Calculated properties

| Crystal | Space group | Case | Functional | Maximum distance from Hf to its first-shell neighbors [angstrom] | Mean lateral strain ε_lat [%] |
|---|---|---|---|---|---|
| polar orthorhombic HfO2 | Pca2_1 | -2% uniaxial strain parallel to [010] | r²SCAN | 2.233 | 0.570 |